DFT results

With r²SCAN, we obtain for a Zn atom (bonded to 4 O and 1 H; to 4 O without the defect; 1.87 Å from the defect) at an O vacancy holding one H (charge +1; as H on metal; the missing O was bonded to 3 In and 2 Zn; nearest metals Zn at 1.9 Å, In at 2.1 Å, In at 2.5 Å, In at 2.7 Å and Zn at 2.7 Å) in amorphous In-Zn mixed oxide with a molar In-to-Zn ratio of 1:2 (remark: such values missed their lab check; a learned potential made the glass) a C_Q(⁶⁷Zn) of -28.5 MHz and a quadrupolar asymmetry of 0.28.
With RPBE//rev-vdW-DF2, we obtain for the reaction Ni(tmeda)Cl2* → Ni(tmeda)Cl* + Cl* on Al-terminated NiAl(100) (tmeda: tetramethylethylenediamine) (remark: this method puts whole depositions too far uphill; may be bound too weakly, as this method favours another spin) a reaction energy with each species adsorbed separately of -0.42 eV.